HSE06 hybrid DFT run on Sc2RhGeSi (space group C2/m), neutral Sc vacancy (6-fold site), 30-atom cell finished: density of states N(E) averaged over approximately EF ± 0.4 eV = 0.370 states/eV per atom
DFT (PBEsol) run on MoTi4C4N (space group R-3m) finished: density of states N(E) averaged over approximately EF ± 0.4 eV = 0.331 states/eV per atom
r2SCAN meta-GGA run on RhSrGe2Si (space group I4mm), point defect Va_Ge[0], 25-atom cell, from the pure elements finished: energy of formation = 1.68 eV
r2SCAN+SOC run on MoTa4S3Se7 (space group R3m), point defect Va_S[0] (site 3 of 3), 45-atom cell finished: density of states N(E) averaged over approximately EF ± 0.4 eV = 0.468 states/eV per atom
r2SCAN+SOC run on W2NbS5Te, point defect Va_W[0] (next to 4 S and 2 Te) in a sheet, 27-atom cell finished: density of states N(E) averaged over approximately EF ± 0.4 eV = 0.400 states/eV per atom
HSE06 hybrid DFT run on SnSi3 (space group P-4m2), point defect Al_Sn (site 2 of 2), 8.33% Al finished: calculated widest gap in the density of states around EF = 0.405 eV, calculated ε(lowest unoccupied) − ε(highest occupied) = 0.000 eV
HISS run on ZnLiKO2 (space group C2/m), (100)-oriented surface, 9.3 Å film finished: calculated band gap Eg = 3.41 eV
rev-vdW-DF2 run on NbS2H (space group R3m) finished: softest optical mode frequency at q = 0 (negative if unstable) = 250.0 1/cm